First-principles data

With r2SCAN+rVV10, we obtain for orthorhombic PtGeAs (Pbca, #61) a volume of 17.8 A^3/atom.
Calculations on Al3WN5 (P1) with r²SCAN yield a volume of 12.5 A^3/atom.
Calculations on tetragonal La2Sc2Ru3H2 (I4/mmm, #139) with r²SCAN yield a volume of 17.7 A^3/atom.
With r²SCAN, we obtain for rhombohedral NaLuTe2 (R-3m, #166) a volume of 30.6 A^3/atom.
Calculations on cubic Ba3Ir4Sb4 (I-43m, #217) with r2SCAN+rVV10 yield a volume of 25.3 A^3/atom.
With r2SCAN+rVV10, we obtain for trigonal Cs3As2I9 (P-3m1, #164) a volume of 41.5 A^3/atom.
With r²SCAN, we obtain for BaThRu4B4 (F222) a volume of 15.3 A^3/atom.
With r²SCAN, we obtain for LaY2Al4 (Immm) a volume of 25.7 A^3/atom.
With r²SCAN, we obtain for monoclinic LiMg2F5 (P2_1/m, #11) a volume of 11.2 A^3/atom.
Calculations on orthorhombic Li3AuRe4O8F16 (Pmm2, #25) with r2SCAN+rVV10 yield a volume of 13.2 A^3/atom.
Calculations on triclinic Zn2GaSe3Br (P1, #1) with r2SCAN+rVV10 yield a volume of 24.4 A^3/atom.
With GGA-PBEsol, we obtain for tetragonal La3Ir2In2Si2 (P-4m2, #115) a volume of 22.9 A^3/atom.
With r2SCAN+U, we obtain for MnV2O7 (C2/m) a volume of 13.1 A^3/atom.
With r²SCAN, we obtain for orthorhombic SrRu2C2 (Fddd, #70) a volume of 14.1 A^3/atom.
With r²SCAN, we obtain for tetragonal GdY2Zn3 (P4/mmm, #123) a volume of 22.8 A^3/atom.
With r2SCAN+rVV10, we obtain for orthorhombic Al4As2Se3 (Imm2, #44) a volume of 24.0 A^3/atom.